Simulation summary

monoclinic Mg2HgSe3 (space group #9), Ge dopant on a Se site (Ge_Se) by r²SCAN+rVV10, against HSE06's band edges → position of the defect's donor level below E_CBM 1.12 eV, acceptor CTL w.r.t. VBM 1.53 eV, depth of the deepest CTL from the closest band edge 1.08 eV
wurtzite-derived zinc titanium nitride, Bi dopant on a Ti site (Bi_Ti) by r²SCAN, against HSE06's band edges → position of the defect's donor level below E_CBM 1.62 eV, acceptor CTL w.r.t. VBM 2.05 eV, depth of the deepest CTL from the closest band edge 1.62 eV
monoclinic Ca6Si2O (space group #14), F interstitial defect (F_i) by a hydrogen-like model (on r²SCAN's band mass) (remark: a hydrogen-like estimate) → position of the defect's donor level below E_CBM 0.01 eV, depth of the deepest CTL from the closest band edge 0.01 eV
GaTaO4 (space group Pnc2), Mo on Ga's site by r²SCAN, against HSE06's band edges → position of the defect's donor level below E_CBM 1.72 eV, acceptor CTL w.r.t. VBM 4.50 eV, depth of the deepest CTL from the closest band edge 2.34 eV